| compound | space group | system | functional | remark | result |
|---|---|---|---|---|---|
| rutile MgF2 | - | carbon atom occupying a magnesium lattice site (C_Mg) | r2SCAN with HSE06 band edges | such peaks were too low in GaN | emission peak if radiative (electron capture at charge +1) 2.05 eV |
| rutile SnO2 | P42/mnm | Hg on Sn's site, charge +1, spin 1/2, about C2h symmetry, nucleus: Hg with 6 O at 2.04 to 2.21 Å, part of the defect, 2.21 Å from the atom with the most spin | PBEsol on HSE06 geometries | the isotropic part lacks core polarization | isotropic ¹⁹⁹Hg hyperfine coupling a -403 MHz; axial ¹⁹⁹Hg hyperfine coupling b (A∥ = a + 2b) 99.3 MHz |
| hydroxylated (101) face of α-cristobalite SiO2 with 4.9 OH nm⁻² present as single silanols | - | loss peak (mostly the O-H stretch of OH bonded to Al) in the infrared difference spectrum (after less before, reacting groups only, field normal to the surface, 20 cm-1 line width) of the step Al-O-H* + Hf(NMe2)4 → Al-O-Hf(NMe2)3* + HNMe2 (earlier: AlMe3 monomer binds at O-H and loses Me as CH4, then H2O replaces the grafted group's Me with OH, releasing CH4 (twice)), cell covering 1.6 square nanometres | r2SCAN+rVV10 | such values missed their lab check in r2SCAN+rVV10; the product may have lower forms | harmonic wavenumber 3894 cm-1 |
| In-Ga-Zn oxide (amorphous, 5:1:3 metal atomic ratio) | - | O atom (bonded to 2 In, 1 Ga and 1 Zn; 3.23 Å from the defect) at interstitial H (charge -1; as H on metal; nearest metals In at 1.8 Å, In at 1.9 Å, Zn at 2.8 Å, Ga at 2.9 Å and Zn at 3.2 Å) | r2SCAN meta-GGA | not checked against measurements; a learned potential made the glass; usually not the lowest form at this charge; without the cell's charged background, about 0.2 eV higher per unit of positive charge; with the core hole its sign may differ | initial-state O 1s binding-energy shift (relative to its element's mean in the defect-free film) -0.22 eV; initial-state O 1s binding-energy shift (relative to the same atom without the defect) -0.24 eV |
| InGaZnO4 quenched into the amorphous state at 3 K ps⁻¹ | - | Ga atom (bonded to 4 O; 3.22 Å from the defect) at interstitial H (charge -1; as H on metal; nearest metals Zn at 1.6 Å, Ga at 1.7 Å, Zn at 3.0 Å, Ga at 3.2 Å and In at 3.3 Å) | r2SCAN meta-GGA | such values missed their lab check; a learned potential made the glass; usually not the lowest form at this charge | quadrupole coupling C_Q of ⁷¹Ga -19.6 MHz; field-gradient asymmetry η 0.78 |
| S/Rh(100) with 3.5 S atoms nm⁻² adsorbed on the originally clean surface | - | simulation cell with a 1.15 nm² cross-section parallel to the surface | r2SCAN+rVV10 | from a provisional projection; its electronic state is in doubt | mean ICOHP of the intact back bonds to Rh before the modification (surface Rh bonded to 1 S of the added atoms) -1.33 eV; mean ICOHP of the intact back bonds to Rh after the modification (surface Rh bonded to 1 S of the added atoms) -1.22 eV |
| reaction Ir(EtCp)(chd)* → Ir(cyclo[CH2CHCHCHCHCH])(EtCp)* + H* on Ir(111) precovered with 5.6 NH per nm² | - | 1.61 nm² cell, chd: 1,3-cyclohexadiene | optB88-vdW//rev-vdW-DF2 | the same calculation in rev-vdW-DF2 missed its lab check on clean surfaces' barriers; counts from the reactant's rearranged layer; the search may have missed a lower arrangement of the layer; any barrier to entering the layer is left out | energy of the transition state relative to the gas-phase reactant 0.12 eV |
| thermal ALD of Cu on Cu(111) using Cu(hfac)(cod) followed by H2O | - | doses: 10 Pa for 2 s then 100 Pa for 10 s, with 5 s purges, cod: 1,5-cyclooctadiene, hfac: hexafluoroacetylacetonate | a mean-field microkinetic model on rev-vdW-DF2 (worse than guessing on published processes) | this model missed its lab check; the precursor already loosens a ligand as it lands; the model has no sink for the precursor's carbon, so any that stays limits growth; saturation is unsure, as dense layers rebuild the surface; self-limited growth, with solid C favoured | net Cu growth per cycle (400 °C) 1.6 atoms/nm² |
| N vacancy in the near-interface region of SiO2 on polar-face Al0.25Ga0.75N | - | 3.9 Å into the Al0.25Ga0.75N from interface 1, the metal face, (0001), of Al0.25Ga0.75N against SiO2, total charge +2, reaction: H in the N vacancy → the vacancy + H on a nearby anion | HSE06 hybrid DFT | one path at one site in one model; not checked against measurements | forward barrier 2.11 eV |
| N diffusion along the Σ11 (113)[1-10] symmetric tilt grain boundary in bcc Mo | - | - | DFT (PBEsol) | the same calculation in r2SCAN missed its lab check | activation energy including any defect formation (along [1-10]) 1.30 eV; activation energy including any defect formation (along [33-2]) 3.32 eV; activation energy in the easiest direction minus the bulk's 0.51 eV; activation energy in the easiest direction minus the bulk's, plus the segregation energy -1.98 eV |
| Zr-site-substituted BaZrO3 in the perovskite structure (6 Sn per 8 f.u.) | - | space group P4/mmm, single quasi-random configuration, relaxed stress-free cell | DFT (PBEsol) | not checked against measurements; its symmetry isn't settled; a negative frequency is imaginary | lowest zone-center optical phonon (40-atom cell, no LO-TO splitting) -17 cm-1; highest zone-center optical phonon (40-atom cell, no LO-TO splitting) 783 cm-1 |
| amorphous HfO2 with 6.7 OH per nm², then with OH replaced by Br at 3.3 per nm² | - | recoil ejection of Hf from the surface, kick along the outward normal to the Hf atom, which has 5 Hf-O and 2 Hf-Br bonds to the surface and lies 3.55 Å below the highest atom, 1.19 nm² cell at 0 K, one trajectory after a recoil of 22.43 eV, the departing fragment being the kicked atoms with any ligands that hung on them, less any that have broken away | r2SCAN molecular dynamics | may be off, as the trajectory didn't conserve energy well; a learned potential made the glass | magnetic moment within the departing fragment's atomic spheres (at 11.8 fs) 0.00 μB; magnetic moment within the departing fragment's atomic spheres (at 22.3 fs) 0.00 μB; magnetic moment within the departing fragment's atomic spheres (at 35.8 fs) 0.00 μB; magnetic moment within the departing fragment's atomic spheres (at 49.3 fs) 0.00 μB; magnetic moment within the departing fragment's atomic spheres (at 64.64 fs) 0.00 μB; magnetic moment within the departing fragment's atomic spheres (at 80.17 fs) 0.00 μB |
| the aqueous oxidation of the Ge-H bond of Ge(GeH3)3-H (a cluster model of germanium) by H2O2 with NH3 | - | 3 further explicit waters, etchant at 1 mol/L, its parts already together, one-step oxidation | PBE0-D3(BJ)/SMD//B3LYP-D4 | this method missed its lab check; the change with temperature is unreliable; ωB97M-V's barriers for Ge and SiGe are far above those from measured etch rates | log10 of the Eyring rate per bond in s⁻¹ (80 °C, 1 mol/L of preassociated etchant) -6.4 |
| amorphous phase of Sc2O3 | - | one triplet O2 molecule, energetically preferred site in one glass model, centered 1.09 Å from the nearest atom of the unperturbed network, closest approach O–Sc at 2.15 Å | r2SCAN on r2SCAN+rVV10 geometries | not checked against measurements; a learned potential made the glass; bonds of the glass change; the search can miss sites where the gas takes an electron or reacts; the gas is partly an ion, which semilocal DFT favours; some of the gas's spin passes to the glass | solution energy (from the free gas, negative if bound) 2.07 eV |
| InN:Ge (P63mc, [Ge] = 2.0×10²¹ cm⁻³, 6.25% of In sites) | - | neutral dopants on a regular lattice, r2SCAN cell of the dopant-free crystal, SOC off | r2SCAN meta-GGA | not checked against measurements | shift of the valence band edge on doping (aligned at the host's cores) -0.042 eV; spectral weight kept by the valence band edge 84 %; share of the valence band edge on Ge 0.2 % |
| N on O's site near the interface of Al2O3 on Al0.25Ga0.75N(0001) | - | 1.0 Å into the amorphous Al2O3 from interface 1, the Ga face, (0001), of Al0.25Ga0.75N against Al2O3, at a site bonded to 2 Al + 1 Ga | TASK | one site in one model; the glass itself may hold the carrier; includes a wider rearrangement of the stack; not converged with the cell's size; the same calculation in HSE06 missed its lab check | transition level above valence band of Al0.25Ga0.75N (+2/0) 0.36 eV |
| In-Zn-O in the amorphous phase (In:Zn at. ratio 2:1) | - | In atom (bonded to 5 O; 3.56 Å from the defect) at interstitial H (charge +1; as a hydroxyl; nearest metals In at 2.6 Å, In at 2.6 Å, In at 2.6 Å, In at 2.7 Å and Zn at 2.8 Å) | LAK on r2SCAN geometries | such values missed their lab check, which had only other elements; a learned potential made the glass; includes a lasting rearrangement of the glass | quadrupole coupling C_Q of ¹¹⁵In 168 MHz |
| Si(100)-(2×1), with one OH and one H on each dimer, and every OH on the same side of the row | - | surface Si atom (bonded to H and 2 Si, and to O of the adsorbate; 1.4 Å below the adsorbate-free surface's top heavy atom) beside reacted SOCl2 (split into Cl2S (with no bond to the surface) and O (on Si)), coverage 0.85 per nm² | r2SCAN+rVV10 | the surface is metastable, as it has a lower form; other products may be lower | bond length Si-H 1.49 Å; bond length Si-Si 2.35 Å; bond length Si-O (to the adsorbate) 1.65 Å |
| Ga-Zn-O in the amorphous phase (Ga:Zn at. ratio 1:2) | - | O atom (neighbours Ga at 1.86 Å (which has 4 O), Zn at 1.97 Å (4 O), Zn at 2.01 Å (4 O), Zn at 2.34 Å (4 O); 1.54 Å from the defect) at an O vacancy (charge +2; the missing O was bonded to 2 Ga and 2 Zn; nearest metals Zn at 1.6 Å, Zn at 2.1 Å, Ga at 2.4 Å, Ga at 2.9 Å and Zn at 3.1 Å) | r2SCAN with half a core hole | such values missed their lab check; a learned potential made the glass; includes a lasting rearrangement of the glass | shift of the onset of the O K-edge absorption (relative to the same atom without the defect) 0.64 eV; shift of the centroid of the O K-edge absorption (relative to the same atom without the defect) -0.19 eV |
| slab model of the orthorhombic Pca21 HfO2 (100) surface (free-standing, 6 cation layers) | - | polar axis ∥ c, uncapped, 1×2 cell, Hf-site Mg doping in the surface cation plane, 1 Mg and 1 O vacancy per 51 Å² | PBEsol on r2SCAN+rVV10 geometries | the same calculation in r2SCAN+rVV10 missed its lab check; the doped film is only metastable; the doped film is only metastable with the dopants in the middle; includes a rearrangement of a face with the dopants in the middle | segregation energy from the film's middle (negative if favorable) -1.254 eV per Mg |
| Pca2_1 Hf0.5Zr0.5O2(111) ferroelectric capacitor with Ir(111) electrodes under short-circuit boundary conditions | - | 6 cation planes thick, ordered alloy, fcc Ir strained to fit the film, abrupt single-domain model, polarization counted from cubic fluorite, with 1/2 O removed and 1/2 F added for each outermost cation at its top interface | r2SCAN+rVV10 | not checked against measurements; such voltages were far off in lab checks, mostly with the wrong sign | built-in voltage (top electron barrier minus bottom, at zero displacement field) -0.21 V |
| In-Ga-O in the amorphous phase (In:Ga at. ratio 1:1) | - | Ga atom (bonded to 4 O; 3.22 Å from the defect) at an O vacancy holding one H (charge -1; as H on metal; the missing O was bonded to 1 In and 2 Ga; nearest metals Ga at 1.6 Å, Ga at 1.6 Å, In at 2.3 Å, In at 3.4 Å and Ga at 3.6 Å) | LAK on r2SCAN geometries | such values missed their lab check; a learned potential made the glass; metals trap two of the electrons, and in HSE06 such forms are almost never as stable as charge +1 | quadrupole coupling C_Q of ⁷¹Ga 15.9 MHz |
| pseudomorphic Si0.5Ge0.5/Si(001) | - | Ge vacancy (charge 0; 4.9 Å into the Si0.5Ge0.5 from the interface; nearest its centre are Ge at 2.0 Å, Si at 2.0 Å and Ge at 2.1 Å) in a stack | PBEsol on HSE06 geometries | atoms' shifts narrowly missed their lab check; one small model of the interface | initial-state Ge 2p binding-energy shift caused by the defect (one atom 2.0 Å from the defect's centre) 0.04 eV; initial-state Si 2p binding-energy shift caused by the defect (one atom 2.0 Å from the defect's centre) 0.40 eV; initial-state Ge 2p binding-energy shift caused by the defect (one atom 2.1 Å from the defect's centre) 0.06 eV; initial-state Si 2p binding-energy shift caused by the defect (one atom 2.1 Å from the defect's centre) 0.30 eV; initial-state Ge 2p binding-energy shift caused by the defect (one atom 3.5 Å from the defect's centre) 0.13 eV; initial-state Si 2p binding-energy shift caused by the defect (mean over 2 atoms 3.6 Å from the defect's centre) 0.28 eV |
| SiH2I2 + GeH2 → GeH3SiHI2 (insertion, gas phase) | - | - | transition-state theory with Eckart tunneling on PW6B95-D3(BJ)//ωB97X-D3(BJ) | the same calculation in ωB97M-V missed its lab check on rates; part of the path wasn't followed, so the barrier may be higher; overstated, as the saddle lies below the reactants; may be far slower at low pressure | log10 of the rate constant in cm³ molecule⁻¹ s⁻¹ (100 °C, high-pressure limit) -9.9; log10 of the rate constant in cm³ molecule⁻¹ s⁻¹ (200 °C, high-pressure limit) -10.4; log10 of the rate constant in cm³ molecule⁻¹ s⁻¹ (300 °C, high-pressure limit) -10.9; log10 of the rate constant in cm³ molecule⁻¹ s⁻¹ (400 °C, high-pressure limit) -11.3 |
| amorphous In-Ga-Zn oxide (In:Ga:Zn = 5:1:6) | - | In atom (bonded to 6 O; to 5 O without the defect; 2.56 Å from the defect) at interstitial H (charge +1; as a hydroxyl; nearest metals In at 2.6 Å, In at 2.6 Å, Zn at 2.7 Å, Zn at 2.7 Å and In at 3.0 Å) | HSE06 on r2SCAN geometries | such values missed their lab check, which had only other elements; a learned potential made the glass | quadrupole coupling C_Q of ¹¹⁵In 318 MHz |
| Si–N scission in SiCN by F⁻(aq) with NH4⁺(aq) (cluster model: Si(CH3)(OH)2-NHSiH3) | - | associative reaction path, 1 M etchant as a preformed complex, 3 added explicit waters | B3LYP-D4/C-PCM | this method missed its lab check; ωB97M-V's Si-N barriers are far below those from measured etch rates | Gibbs energy rise at 25 °C (between the two points that set ωB97M-V's barrier) 75.8 kJ/mol |
| iridium silicide IrSi | Pnma, No. 62 | free-standing 1.26 nm thick (001) film, 16-atomic-layer slab, Si-terminated on both sides, unrelaxed spacing of 0.89 Å to the subsurface Ir layer | PBEsol on rescaled r2SCAN geometries | - | density of states at the Fermi level 0.452 states/(eV atom) |
| exchange reaction NbBr5(g) + SiH2I2(g) → NbBr4I(g) + SiH2BrI(g) | - | - | PW6B95-D3(BJ)//ωB97X-D3(BJ) | not checked against measurements | activation enthalpy at 298 K (from separated reactants, singlet path) 47.1 kJ/mol |
| initially bare RuAl(110), after adsorbing 12.0 Cl per nm² | - | 1.00 nm² cell | rev-vdW-DF2//r2SCAN+rVV10 | a rebuilt layer, which a real surface needn't reach; r2SCAN+rVV10 missed its lab check on level shifts; r2SCAN+rVV10's magnetism here may be an artefact | work function 5.42 eV; change in work function from the unmodified surface 0.49 eV |
| fluorinated (111) surface of cubic bixbyite In2O3, 3.4 F atoms/nm² | - | ligand transfer F* + SnCl4 → Cl* + SnFCl3, which hands Cl to a top In atom (originally bonded to 3 O and 3 F), simulation cell with a 1.78 nm² cross-section parallel to the surface | rev-vdW-DF2//r2SCAN+rVV10 | not checked against measurements; the reagent may bind far more strongly at the surface's O | adsorption energy before reaction (negative if bound) -1.44 eV |
| hexagonal GaN | - | interstitial gold (Au_i), charge +2, spin 1/2, about Cs symmetry, nucleus: Ga with 4 N at 1.95 to 1.98 Å, 2.75 Å from the atom with the most spin | r2SCAN on HSE06 geometries | the sign means little, as η is near 1 | quadrupole coupling eQVzz/h of ⁶⁹Ga 8.67 MHz |
| BAs (space group F-43m) doped with Ge to 1.1×10²¹ cm⁻³ (3.12% substitution of B) | - | neutral dopants on a regular lattice, r2SCAN cell of the dopant-free crystal, SOC off | LAK on r2SCAN geometries | not checked against measurements | Fermi level above the conduction band edge 0.265 eV |